underdense amorphous InGaZnO4 of density 5.24 g/cm³, O atom (bonded to 1 In, 1 Ga and 1 Zn; 3.20 Å from the defect) at an O vacancy (charge 0; the missing O was bonded to 1 Ga and 2 Zn; nearest metals Zn at 1.4 Å, Zn at 1.6 Å, Ga at 1.6 Å, Zn at 3.5 Å and Ga at 3.6 Å) by HSE06 on r2SCAN geometries (remark: such values missed their lab check; a learned potential made the glass) -> ¹⁷O C_Q 5.44 MHz